Calculated properties

Crystal  Space group  System  Theory  Surface energy [J/m2]
Co6Ni3Cu  Amm2  (110) surface, 7.6 Å film  EAM (force field)  2.17